Calculated properties

We ran PBEsol+DMFT on La2NiAs in Pnma and found that its highest long-lived on-site d-electron moment in the paramagnetic (PM) phase is 0.066 μ_B, its max. instantaneous d moment is 1.026 μ_B and its mass enhancement factor is 1.100.
We ran PBEsol+DMFT on KIn$_2$TiCl$_6$ in R3 and found that its highest long-lived on-site d-electron moment in the paramagnetic (PM) phase is 1.001 μ_B and its max. instantaneous d moment is 1.395 μ_B.
We ran PBEsol+DMFT on FeCoPd$_6$ in P4/mmm (at 10 GPa) and found that its highest long-lived on-site d-electron moment in the paramagnetic (PM) phase is 2.961 μ_B and its max. instantaneous d moment is 3.083 μ_B.
We ran PBEsol+DMFT on TiTa$_2$C in Cmmm (on the lattice of ZrTa2C) and found that its highest long-lived on-site d-electron moment in the paramagnetic (PM) phase is 0.191 μ_B, its max. instantaneous d moment is 1.584 μ_B and its mass enhancement factor is 1.130.
We ran PBEsol+DMFT on BeCu$_4$S$_5$ in R3m (+1% biaxial strain in the (11-20) plane, other dimensions held) and found that its highest long-lived on-site d-electron moment in the paramagnetic (PM) phase is 0.033 μ_B, its max. instantaneous d moment is 0.562 μ_B and its mass enhancement factor is 1.039.
When Fe$_4$IrRhSi$_2$ in P$\bar{4}$m2 is calculated with PBEsol+DMFT, the highest long-lived on-site d-electron moment in the paramagnetic (PM) phase is 2.558 μ_B and the max. instantaneous d moment is 2.761 μ_B.
We ran PBEsol+DMFT on RuPd$_4$IrSi$_3$ in Amm2 and found that its highest long-lived on-site d-electron moment in the paramagnetic (PM) phase is 0.181 μ_B, its max. instantaneous d moment is 1.445 μ_B and its mass enhancement factor is 1.080.
When MnFe$_4$Pd$_2$Ni in P4/mmm (-1.2% uniaxial strain along [100]) is calculated with PBEsol+DMFT, the highest long-lived on-site d-electron moment in the paramagnetic (PM) phase is 3.333 μ_B and the max. instantaneous d moment is 3.560 μ_B.
When Rh3PtCu4 in P2/m is calculated with PBEsol+DMFT, the highest long-lived on-site d-electron moment in the paramagnetic (PM) phase is 0.204 μ_B, the max. instantaneous d moment is 1.269 μ_B and the mass enhancement factor is 1.169.
We ran PBEsol+DMFT on SrPdFeAs2 in F222 (+2.4% uniaxial strain along [001]) and found that its highest long-lived on-site d-electron moment in the paramagnetic (PM) phase is 1.914 μ_B and its max. instantaneous d moment is 2.384 μ_B.
When Mg$_2$MnN$_3$ in P$\bar{1}$ (-2% uniaxial strain along [001]) is calculated with PBEsol+DMFT, the highest long-lived on-site d-electron moment in the paramagnetic (PM) phase is 0.806 μ_B, the max. instantaneous d moment is 1.947 μ_B and the mass enhancement factor is 2.198.
We ran PBEsol+DMFT on Fe6Al2SnPb3 in Imm2 (at 9 GPa) and found that its highest long-lived on-site d-electron moment in the paramagnetic (PM) phase is 1.528 μ_B, its max. instantaneous d moment is 2.161 μ_B and its mass enhancement factor is 3.925.
We ran PBEsol+DMFT on RuIrNi3Al5 in P4mm and found that its highest long-lived on-site d-electron moment in the paramagnetic (PM) phase is 0.079 μ_B, its max. instantaneous d moment is 1.352 μ_B and its mass enhancement factor is 1.164.
When Fe2AgS4 in Fd-3m is calculated with PBEsol+DMFT (remark: not the ground state), the highest long-lived on-site d-electron moment in the paramagnetic (PM) phase is 1.234 μ_B, the max. instantaneous d moment is 1.955 μ_B and the mass enhancement factor is 2.359.
We ran PBEsol+DMFT on MnFeCo$_3$PtNi$_2$ in P2/m and found that its highest long-lived on-site d-electron moment in the paramagnetic (PM) phase is 3.228 μ_B and its max. instantaneous d moment is 3.469 μ_B.
When Pd$_3$In in Pm$\bar{3}$m is calculated with PBEsol+DMFT, the highest long-lived on-site d-electron moment in the paramagnetic (PM) phase is 0.028 μ_B, the max. instantaneous d moment is 0.672 μ_B and the mass enhancement factor is 1.054.